Computed values

formula, symmetry, method, result
Pd₅AgAu₂, Cmmm, r2SCAN meta-GGA, average distance between Au and its 12 nearest neighbours 2.817 Å
TiPt₅Au₃, Imm2, r2SCAN meta-GGA, average distance between Au and its 12 nearest neighbours 2.830 Å
TiCu5Au4, C2/m, r2SCAN meta-GGA, average distance between Au and its 12 nearest neighbours 2.740 Å; average distance between Cu and its 12 nearest neighbours 2.733 Å
Ir10CoAu, C2/m, r2SCAN meta-GGA, average distance between Au and its 12 nearest neighbours 2.750 Å; average distance between Co and its 12 nearest neighbours 2.716 Å
Pd₃CuAu₄, Cmmm, r2SCAN meta-GGA, average distance between Au and its 12 nearest neighbours 2.820 Å
PdAu5InSb, Amm2, DFT (PBEsol), average distance between Au and its 12 nearest neighbours 2.939 Å
HfAg₄Au₄, Cm, r2SCAN meta-GGA, average distance between Au and its 12 nearest neighbours 2.939 Å; average distance between Ag and its 12 nearest neighbours 2.941 Å
Pd3Cu2Au3, Amm2, r2SCAN meta-GGA, average distance between Au and its 12 nearest neighbours 2.787 Å
Ag5AuGe2, Amm2, DFT (PBEsol), average distance between Au and its 12 nearest neighbours 2.878 Å
W2Pt2AgAu, Imma, r2SCAN meta-GGA, average distance between Au and its 12 nearest neighbours 2.888 Å